Calculated properties

compound	case	theory	result
gaseous InCl2(OH)	-	PBE0-D3(BJ)	min. d(In-Cl) (central atom–ligand) 2.292 Å; d_max(In-Cl), center to ligand 2.308 Å; In-O bond distance, center to ligand 1.962 Å; partial charge on the central In from IAO population analysis 1.17 e; Bader charge of the central In atom 1.70 e
gaseous InCl2(NHtBu)⁻	doublet, anion of: (tert-butylamido)dichloroindium	ωB97X-D3(BJ)	shortest center-to-ligand In-Cl distance 2.457 Å; largest In–Cl separation between centre and ligand 2.475 Å; d(In–N) 2.096 Å; angle subtended at In by two Cl atoms 108 degrees; smallest Cl–In–N bond angle 101 degrees; largest Cl–In–N bond angle 111 degrees
gaseous InCl2(NEtMe)	-	PBE0-D3(BJ)	min. d(In-Cl) (central atom–ligand) 2.307 Å; d_max(In-Cl), center to ligand 2.322 Å; In-N bond distance, center to ligand 1.989 Å; partial charge on the central In from IAO population analysis 1.00 e; Bader charge of the central In atom 1.61 e